Ba₅P₂Sb₂ (Cc, #9) by r2SCAN+rVV10 -> E_form -1.27 eV per atom